Simulation summary

Within HSE03+SOC, ordered Cs0.4Li0.6I in C2/m is found to have a calculated Eg of 4.36 eV.